DFT results

We ran MACE-MPA-0 (machine-learned potential) on monoclinic Mg1 O2 Zn1 (C2/m, #12) (under uniaxial strain of +3% in the [010] direction, other dimensions fixed) and found that its energy relative to the unstrained cell is 7.653 meV/atom and its uniaxial stress, positive in tension is 7.895 GPa.